## 1T-niobium disulfide (space group P-3m1)
r2SCAN+rVV10 results
colour CIELAB (L*): 66
colour CIELAB (a*): 3
colour CIELAB (b*): 21
colour CIELAB (C*): 22